[r²SCAN+rVV10] TlEr3Te2 (No. 12): bulk modulus B_0 = 61 GPa
[hybrid DFT (HSE06)] arsenic trioxide (No. 4): calculated smallest direct gap = 4.43 eV [observed: As2O3 (monoclinic, P21/c): band gap 4.0 eV]
[DFT (r2SCAN)] La2URu2 (P4/mbm): V/N = 23 Å³/atom
[DFT (r2SCAN)] NiAs-type palladium monotelluride, dilute limit of Ru doping: heat of solution of ruthenium on the palladium sublattice = 0.20 eV, solution energy of Ru on the Pd site at saturation = 0.89 eV, volume change per Ru atom substituting for Pd = -4.1 Å³